{"compound": "reaction Ir(acac)(CO)2* → Ir(acac)(CO)* + CO* on Ir(111)", "system": "acac: acetylacetonate", "method": "RPBE//rev-vdW-DF2", "remark": "this method puts whole depositions too far uphill", "ΔE_rxn (species adsorbed separately) [eV]": -0.33}
{"compound": "SiF₃N(CH₃)₂ dissociation into N(CH₃)₂ and SiF₃ on the Si-terminated (011) surface of IrSi (lattice axes b < a < c)", "method": "r2SCAN+rVV10//rev-vdW-DF2", "remark": "not checked against measurements", "ΔE_rxn (species adsorbed separately) [eV]": -0.81}
{"compound": "reaction Ru(CH3C(CH2)CHC(CH2)CH2)(EtCp)* → Ru(EtCp)* + CH3C(CH2)CHC(CH2)CH2* on Ru(10-15)", "method": "RPBE//rev-vdW-DF2", "remark": "this method puts whole depositions too far uphill", "ΔE_rxn (species adsorbed separately) [eV]": -1.38}
{"compound": "reaction Mo((CH3)3CN)(N(CH3)2)* → Mo((CH3)3CN)* + N(CH3)2* on Si-terminated tetragonal MoSi2(112)", "method": "RPBE//rev-vdW-DF2", "remark": "this method puts whole depositions too far uphill", "ΔE_rxn (species adsorbed separately) [eV]": -0.23}
{"compound": "reaction of adsorbed HF with adsorbed O to form adsorbed OH and adsorbed F on molybdenum (111)", "method": "r2SCAN+rVV10//rev-vdW-DF2", "remark": "not checked against measurements", "ΔE_rxn (species adsorbed separately) [eV]": -0.95}
{"compound": "SiH(CH₃)₃* → Si(CH₃)₃* + H* on Co(0001)", "method": "RPBE//rev-vdW-DF2", "remark": "not checked against measurements", "ΔE_rxn (species adsorbed separately) [eV]": -0.48}
{"compound": "Si₂Cl₆* → SiCl₂SiCl₃* + Cl* on Si-terminated TiSi(210) (b < c < a)", "method": "optB88-vdW//rev-vdW-DF2", "remark": "not checked against measurements", "ΔE_rxn (species adsorbed separately) [eV]": -1.79}
{"compound": "the reaction SiH4* → SiH3* + H* on Si-terminated C54-TiSi2(111) precovered with 8.8 Si per nm²", "system": "1.36 nm² cell", "method": "rev-vdW-DF2", "remark": "not checked against measurements", "ΔE_rxn (species adsorbed separately) [eV]": -0.55}
{"compound": "adsorbate-free Re(0001)", "system": "etch step Cl2(g) → 2 Cl (each on 3 Re) (Cl2 breaking its Cl-Cl bond), surface area of 1.05 nm² per cell", "method": "r2SCAN+rVV10", "remark": "not checked against measurements", "energy change from the separated reactants to the product [eV]": -5.51}
{"compound": "reaction Ni(EtCp)* → Ni(cyclo[C(CHCH3)CHCHCHCH])* + H* on Si-terminated NiSi2(111)", "method": "rev-vdW-DF2", "remark": "this method puts whole depositions too far uphill; a bond is so stretched that an adsorbate may be little more than its pieces", "ΔE_rxn (species adsorbed separately) [eV]": -0.09}
{"compound": "δ-Ni₂Si(100) (axes b < a < c), Ni-terminated: cyclo[C(CH₂CH₃)(SiCl₃)CHCHCHCH]* → cyclo[C(CH₂CH₃)(SiCl₂)CHCHCHCH]* + Cl*", "method": "r2SCAN+rVV10//rev-vdW-DF2", "remark": "not checked against measurements", "ΔE_rxn (species adsorbed separately) [eV]": -1.40}
{"compound": "the reaction SiClF2* → SiClF* + F* on Si-terminated NbSi2(10-12)", "method": "RPBE//rev-vdW-DF2", "remark": "not checked against measurements", "ΔE_rxn (species adsorbed separately) [eV]": 0.15}
{"compound": "amorphous SiO₂ with 4.1 OH/nm²", "system": "reaction O-H* + Zr(NMe2)4 → O-Zr(NMe2)3* + HNMe2 (with further changes of bonds; Zr(NMe2)4 = tetrakis(dimethylamido)zirconium), A = 1.45 nm² per cell", "method": "HSE06-D3(BJ)//r2SCAN+rVV10", "remark": "not checked against measurements; one patch of a glass that a learned potential made; other bonds change too; the slab has a lower form", "final-state energy with products adsorbed, relative to reactants at infinite separation [eV]": -3.35, "E(separated products) − E(separated reactants) [eV]": -2.13, "gaseous product desorption energy [eV]": 1.22}
{"compound": "TiC (100), bare", "system": "reaction BuSH → C4H9S* + H* (by C-H scission; BuSH = butanethiol), A = 1.21 nm² per cell", "method": "optB88-vdW//r2SCAN+rVV10", "remark": "not checked against measurements", "final-state energy with products adsorbed, relative to reactants at infinite separation [eV]": 0.05}
{"compound": "elementary step CH₃CH₂CHCH₂* → CH₃CH₂CHCH* + H* on the Si-terminated (011) surface of PtSi (axes b < a < c)", "method": "rev-vdW-DF2", "remark": "not checked against measurements", "ΔE_rxn (species adsorbed separately) [eV]": 0.30}
{"compound": "splitting of chemisorbed CH₃N(CH₃)CH₂CH₂NCH₃ into adsorbed CH₃N(CH₃)CH₂CH₂NCH₂ and a hydrogen adatom on Si-terminated CoSi₂(111)", "method": "rev-vdW-DF2", "remark": "not checked against measurements", "ΔE_rxn (species adsorbed separately) [eV]": 0.39}